Computed values

Compound & Symmetry & Case & Theory & Result \\
\hline
Ba₄SbTe₂Cl & I4/mmm, tetragonal & (100) slab, 3.4-Å-thick slab & HSE & mean NN distance 3.348 angstrom; separation of the film's two opposite outermost atomic planes 0.000 angstrom; minimum atomic pair distance r_min 3.274 angstrom \\
MgAu2AgAl2 & P-3m1 & (11-20) surface, 9.0 Å film & r²SCAN & mean NN distance 2.686 angstrom; separation of the film's two opposite outermost atomic planes 6.893 angstrom; minimum atomic pair distance r_min 2.579 angstrom \\
Ba₃NF₃ & P2₁/m, monoclinic & (010) slab, 8.0-Å-thick slab & r²SCAN & mean NN distance 2.532 angstrom; separation of the film's two opposite outermost atomic planes 6.269 angstrom; minimum atomic pair distance r_min 2.418 angstrom \\
CuGe2As3 & Cc & (010) surface, 17.8 Å film & r²SCAN & mean NN distance 2.367 angstrom; separation of the film's two opposite outermost atomic planes 16.21 angstrom; minimum atomic pair distance r_min 2.320 angstrom \\
Al₃CuY₂ & P3m1, trigonal & (11-20) slab, 6.6-Å-thick slab & r²SCAN & mean NN distance 2.720 angstrom; separation of the film's two opposite outermost atomic planes 4.768 angstrom; minimum atomic pair distance r_min 2.448 angstrom \\
W₅Ta₄ & P-3m1, trigonal & (10-10) slab, 3.9-Å-thick slab & r²SCAN & mean NN distance 2.527 angstrom; separation of the film's two opposite outermost atomic planes 2.456 angstrom; minimum atomic pair distance r_min 2.329 angstrom \\
TaHfSi & - & (001) film, around 7 Å in thickness, indices relative to the ordered structure's axes, outermost Hf exchanged for Ti & GGA-PBEsol & mean NN distance 2.693 angstrom; height difference Δz between the highest and lowest atoms 4.426 angstrom; distance from a substituted site to the nearest host atom in the film 2.696 angstrom \\
Z phase (CrNbN) & - & (110) slab, 8.5-Å-thick slab & r²SCAN & mean NN distance 2.043 angstrom; separation of the film's two opposite outermost atomic planes 6.781 angstrom; minimum atomic pair distance r_min 1.981 angstrom \\
HgIn₆Te₄ & P-1, triclinic & (110) slab, 8.1-Å-thick slab & r²SCAN & mean NN distance 2.936 angstrom; separation of the film's two opposite outermost atomic planes 7.683 angstrom; minimum atomic pair distance r_min 2.784 angstrom \\
TiAu2Cu & P4/mmm & (110) surface, 8.4 Å film & r²SCAN & mean NN distance 2.678 angstrom; separation of the film's two opposite outermost atomic planes 6.451 angstrom; minimum atomic pair distance r_min 2.642 angstrom \\
Ga₃PSb₂ & P3m1, trigonal & (11-20) slab, 6.3-Å-thick slab & GGA-PBEsol & mean NN distance 2.497 angstrom; separation of the film's two opposite outermost atomic planes 4.927 angstrom; minimum atomic pair distance r_min 2.326 angstrom \\
MgLaIrGe2 & I-4m2 & (100) surface, 10.4 Å film & r²SCAN & mean NN distance 2.619 angstrom; separation of the film's two opposite outermost atomic planes 8.972 angstrom; minimum atomic pair distance r_min 2.434 angstrom \\
Rh₂V₃ & I4/mmm, tetragonal & (110) slab, 8.3-Å-thick slab & r²SCAN & mean NN distance 2.449 angstrom; separation of the film's two opposite outermost atomic planes 6.281 angstrom; minimum atomic pair distance r_min 2.379 angstrom \\
MoZr₂HfC₄ & C2/m, monoclinic & (010) slab, 8.1-Å-thick slab & GGA-PBEsol & mean NN distance 2.139 angstrom; separation of the film's two opposite outermost atomic planes 6.493 angstrom; minimum atomic pair distance r_min 2.011 angstrom \\
TlRbCsSb & Imm2, orthorhombic & (100) slab, 6.9-Å-thick slab & GGA-PBEsol & mean NN distance 3.286 angstrom; separation of the film's two opposite outermost atomic planes 6.655 angstrom; minimum atomic pair distance r_min 2.736 angstrom \\
Ag₂BaSiSe₂Te₂ & Fmm2, orthorhombic & (110) slab, 10.9-Å-thick slab & HSE & mean NN distance 2.585 angstrom; separation of the film's two opposite outermost atomic planes 10.69 angstrom; minimum atomic pair distance r_min 2.264 angstrom \\